Computed values

Ca7Mg24CrO32 [C2/m] by r2SCAN0 → formation energy -2.93 eV/atom
cuprostibite (Cu2Sb) by r2SCAN → formation energy 0.03 eV/atom; vs measured: formation enthalpy = -11.7 kJ/mol, or -0.0404 eV/atom (298 K)